Computed values

Crystal, Space group, Functional, Result
cubic Ag₃In₈Ga, Pm3̄m, r2SCAN meta-GGA, bulk modulus 53 GPa
YZn3P3, P63/mmc, r2SCAN shifted to the HSE06 gap, ordinary refractive index at 589 nm 4.00; refractive index along the c axis at 589 nm 4.08
triclinic Li₃Ni₂(CO₃)₄, P1, HSE06 hybrid DFT, maximum absolute local magnetic moment on Ni (atomic-sphere integration) 1.71 μ_B
orthorhombic ScCoAs, Pnma, r2SCAN meta-GGA, density of electronic states at ε_F 0.19 per eV per atom
tetragonal Ca₂MgPN, P4/mmm, r2SCAN meta-GGA, bulk-to-shear modulus ratio 1.19; longitudinal wave speed c_L 7.82 km/s; shear-wave speed c_s 4.92 km/s; Debye-averaged speed of sound 5.41 km/s; Debye temp. 608 K; κ_min 1.4 W/(m·K)
Ti2InGa, P4/mmm, r2SCAN meta-GGA, cell volume per atom 17.2 A^3/atom
hexagonal YCo₃Al₂, P6/mmm, r2SCAN meta-GGA, logarithmic volume derivative of the magnetic moment 2.39; inverse volume compressibility 124 GPa
tetragonal BaAuGe₃, I4mm, r2SCAN meta-GGA, bulk modulus 69 GPa